Calculated properties

formula  symmetry  method  remark  result  expt.
Hf6Rh8Pt8Si7  Fm-3m  the learned potential PET-MAD, at its own relaxed structure and not DFT's  -  volume in a learned potential, at its own relaxed structure 15.13 Å³ per atom; formation energy in a learned potential, at its own relaxed structures -1.033 eV per atom; energy above rivals in a learned potential, at its own relaxed structures 36 meV per atom  -
Ni21Be2B6  Fm-3m  r²SCAN  the magnetic order is undecided  largest atomic moment 0.68 μB; magnetisation 0.10 T; size of the spin polarisation at Fermi level 32 %  -
Bi4Se3S3  Pmn2_1  r2SCAN+rVV10  -  calculated band gap 1.29 eV  -
ThPt2P2  P4/nmm  r²SCAN  -  magnetic moment 0.00 μB/atom  -
Cs4Co2Fe2O9  C2  r2SCAN+rVV10  -  magnetic moment 0.00 μB/atom  -
GdScMg6  Fm-3m  r²SCAN  -  shear modulus 23.5 GPa; Young's modulus 59.4 GPa  -
YAP (yttrium orthoaluminate)  -  HSE06  -  calculated least direct gap 7.46 eV; density 5.37 g/cm³; energy above competing phases 7 meV/atom  density 5.37 g/cm³ (perovskite, single crystal)
Na2TiS3  C2/m  r2SCAN+rVV10  -  density 2.74 g/cm³; energy above competing phases -45 meV/atom; cohesive energy 4.25 eV/atom  -
LiYCdAs2  P3m1  r²SCAN  -  volume 22.1 Å³/atom  -
VCrFeSb3  R3c  r²SCAN  -  bulk modulus 78 GPa  -
RbBiP2S6  P21  r2SCAN+rVV10  -  density 3.66 g/cm³; energy above competing phases -18 meV/atom; cohesive energy 3.53 eV/atom  -
cubic ZIS  Fd-3m  r²SCAN  -  density 4.67 g/cm³; energy above competing phases 0 meV/atom; cohesive energy 3.40 eV/atom  density 4.74 g/cm³ (spinel, prepared at 40 kbar and 670 K, quenched)